First-principles data

At the LAK with a full core hole on r2SCAN geometries level, an O atom (neighbours Ga at 1.88 Å (which has 4 O), Ga at 1.88 Å (4 O), Ga at 2.03 Å (5 O); 3.34 Å from the defect) at an O vacancy (charge 0; the missing O was bonded to 2 Ga and 2 Zn; nearest metals Zn at 2.1 Å, Ga at 2.2 Å, Ga at 2.2 Å, Zn at 2.3 Å and Ga at 3.5 Å) in amorphous Ga-Zn oxide (Ga:Zn = 2:1) (remark: such values missed their lab check; a learned potential made the glass) shows a change in oxygen K-edge X-ray absorption onset energy from that of the same atom without the defect of -0.62 eV and a centre-of-gravity shift of the O K-edge absorption spectrum with respect to the same atom in the defect-free cell of 0.38 eV.
According to TASK, nitrogen substituting for oxygen near the interface of amorphous Al2O3 on amorphous InGaZnO4 (at a depth of 1.4 Å in amorphous Al2O3 from interface 2, 3-fold coordinated by Al) (remark: one site in one model; a metastable level in HSE06; the glass itself may hold the carrier; includes a wider rearrangement of the stack; not converged with the cell's size; the same calculation in HSE06 missed its lab check) has a +3/+2 trap level above the valence band edge of amorphous InGaZnO4 of 0.97 eV.
According to ωB97X-D3(BJ), the transition state of the gas-phase protolysis Pt(MeCp)(CH3)3 + CH3C(O)OH → Pt(CH3C(O)O)(CH3)3 + MeCpH (singlet path; MeCpH: 1-methylcyclopentadiene) has a length of the breaking Pt–C bond of 2.38 Å, a Mayer bond order (MBO) of the Pt–C bond being broken of 0.68, a length of the breaking H–O bond of 1.24 Å, a Mayer bond order (MBO) of the H–O bond being broken of 0.43, a bond-forming Pt···O distance of 2.18 Å and a Mayer bond index for the forming Pt-O bond of 0.35.
According to optB88-vdW//rev-vdW-DF2, the reaction 2 Mo(N(CH3)2)4(g) + 8/3 (CH3)3CNH2(g) → Mo2N(s) + 8/3 CH3C(CH2)CH3(g) + 8 HN(CH3)2(g) + 5/6 N2(g) (remark: this method missed its lab check, putting depositions too far uphill) has an electronic reaction energy ΔEr of 0.08 eV, a Gibbs reaction energy at 200 °C, all gases at 1 bar each of -5.39 eV, a Gibbs reaction energy at 300 °C, all gases at 1 bar each of -6.46 eV and a Gibbs reaction energy at 400 °C, all gases at 1 bar each of -7.51 eV.